Calculated properties

Q: What does r2SCAN shifted to the HSE06 gap give for Li2Sc2USe6 in C2/m?
A: The index of refraction at 589 nm for light polarized perpendicular to the ab-plane is 2.48, the refractive index at 589 nm for light polarized along a is 2.77 and the refractive index n_b at 589 nm is 2.79.

Task: estimate the r2SCAN+U+rVV10 shifted to the HSE06 gap result for Mg2CoI6 in P-31m.
Answer: refractive index perpendicular to the c axis at 589 nm 2.21 and refractive index n in the crystallographic c direction at λ = 589 nm 2.16

Q: What does r2SCAN+U shifted to the HSE06 gap give for La3TiO6 in Cmc2_1?
A: The refractive index at 589 nm for light polarized along a is 2.10, the refractive index n_b at 589 nm is 2.15 and the refractive index n in the crystallographic c direction at λ = 589 nm is 2.03.

Task: estimate the r2SCAN+rVV10 shifted to the HSE06 gap result for C3H13Cl2N3OPt in P-1.
Answer: index of refraction at 589 nm along a principal axis tilted 12° from b 1.71, RI at 589 nm (vibration direction 38° from a) 1.76 and principal refractive index at 589 nm (axis inclined 46° to c) 1.83